DFT results

| Compound | Symmetry | System | Functional | Remark | Result |
|---|---|---|---|---|---|
| Mg2SiSe4 | Pnma | Se-site vacancy (V_Se), 8d: 0.17, 0.52, 0.25 | r2SCAN with HSE06 band edges | further charges may be stable | transition level ε(+2/+1) measured from the VBM 0.94 eV; transition level ε(+2/+1) measured down from the CBM 2.13 eV; transition level ε(+1/0) measured from the VBM 1.20 eV; transition level ε(+1/0) measured down from the CBM 1.87 eV |
| monoclinic Ga2O3 | - | Sn–Ge defect pair (Sn_Ga–Ge_Ga) | hybrid DFT (HSE06) | at or just beyond a band edge in HSE06 | transition level ε(+2/0) measured from the VBM 4.30 eV; transition level ε(+2/0) measured down from the CBM -0.11 eV |
| Ga5Sc3O12 | Ia-3d | Sc-site Mn (Mn_Sc) | hybrid DFT (HSE06) | - | transition level ε(+2/+1) measured from the VBM 0.13 eV; transition level ε(+2/+1) measured down from the CBM 5.32 eV; transition level ε(+1/0) measured from the VBM 1.04 eV; transition level ε(+1/0) measured down from the CBM 4.41 eV; transition level ε(0/-1) measured from the VBM 1.89 eV; transition level ε(0/-1) measured down from the CBM 3.55 eV |
| ZnHgMg2S4 | I-42m | Zn-site vacancy (V_Zn) | hybrid DFT (HSE06) | further charges may be stable | transition level ε(+4/+2) measured from the VBM 0.06 eV; transition level ε(+4/+2) measured down from the CBM 2.73 eV; transition level ε(+2/0) measured from the VBM 0.95 eV; transition level ε(+2/0) measured down from the CBM 1.84 eV; transition level ε(0/-2) measured from the VBM 1.52 eV; transition level ε(0/-2) measured down from the CBM 1.27 eV |
| TiCuPSe5 | P-1 | Cu-site Mg (Mg_Cu), Wyck. 2i, x/a = 0.04, y/b = 0.35, z/c = 0.37 | hybrid DFT (HSE06) | - | transition level ε(+1/0) measured from the VBM 0.36 eV; transition level ε(+1/0) measured down from the CBM 0.57 eV |
| Ti6Li2O13 | C2/m | Ti-site vacancy (V_Ti), Wyck. 4i, x/a = 0.23, y/b = 0, z/c = 0.77 | hybrid DFT (HSE06) | further charges may be stable | transition level ε(-1/-4) measured from the VBM 2.31 eV; transition level ε(-1/-4) measured down from the CBM 2.32 eV |
| monoclinic HfO2 | - | F–S defect pair (F_i–S_O) | DFT (r2SCAN) | S_O–F_i can rearrange into a lower defect | transition level ε(+2/+1) measured from the VBM 1.06 eV; transition level ε(+1/-1) measured from the VBM 1.95 eV |
| Ga3CuAs2Se2 | P-4m2 | Ga-site Si (Si_Ga), crystallographic site 1d, (x, y, z) = (0, 0, 0.5) | DD-RSH-CAM | - | transition level ε(+1/0) measured from the VBM 1.29 eV; transition level ε(+1/0) measured down from the CBM 0.00 eV |
| BaGe2As2 | P4_2mc | As-site O (O_As) | hybrid DFT (HSE06) | further charges may be stable | transition level ε(+1/-1) measured from the VBM 0.60 eV; transition level ε(+1/-1) measured down from the CBM 0.10 eV |
| ordered Cd0.75Zn0.25O | Pmn2_1 | O-site F (F_O), 2a position with (x, y, z) = (0, 0.83, 0.14) | hybrid DFT (HSE06) | - | transition level ε(+1/0) measured from the VBM 1.29 eV; transition level ε(+1/0) measured down from the CBM 0.01 eV |
| fluorite-type BaF2 | - | interstitial Ba (Ba_i) | hybrid DFT (HSE06) | further charges may be stable | transition level ε(+2/+1) measured from the VBM 7.18 eV; transition level ε(+2/+1) measured down from the CBM 1.59 eV; transition level ε(+1/0) measured from the VBM 7.68 eV; transition level ε(+1/0) measured down from the CBM 1.09 eV |
| ordered Mg0.5Zn0.5Se | R3m | Zn-site Nd (Nd_Zn) | hybrid DFT (HSE06) | 4f levels left out | transition level ε(+1/0) measured from the VBM 2.73 eV; transition level ε(+1/0) measured down from the CBM 0.04 eV |
| c-In2O3 | - | Mg–Ge defect pair (Mg_In–Ge_In) | PBE0 | - | transition level ε(+1/0) measured from the VBM 0.92 eV |
| La4SiO8 | Pnma | La-site Nd (Nd_La), on the 4c site with fractional coordinates (0.01, 0.25, 0.01) | r2SCAN with HSE06 band edges | further charges may be stable; 4f levels left out | transition level ε(0/-1) measured from the VBM 5.06 eV; transition level ε(0/-1) measured down from the CBM 0.64 eV; transition level ε(-1/-2) measured from the VBM 5.51 eV; transition level ε(-1/-2) measured down from the CBM 0.19 eV |
| AgIn2SbTe2 | Cmc21 | Sn on In's site | DD-RSH-CAM | - | transition level ε(+1/0) measured from the VBM 0.34 eV; transition level ε(+1/0) measured down from the CBM 0.21 eV; transition level ε(0/-1) measured from the VBM 0.35 eV; transition level ε(0/-1) measured down from the CBM 0.20 eV |
| RbTiO5P | Pna2_1 | Rb-site Ba (Ba_Rb), 4a position with (x, y, z) = (0.12, 0.78, 0.25) | hybrid DFT (HSE06) | further charges may be stable | transition level ε(+1/0) measured from the VBM 3.93 eV; transition level ε(+1/0) measured down from the CBM 0.86 eV |